Calculations on the rubidium sodium niobium oxide RbNa2NbO4 (I-42m) with DFT-r2SCAN yield an electron self-trapping energy of 0.11 eV and a depth of the self-trapped electron's level of 1.43 eV.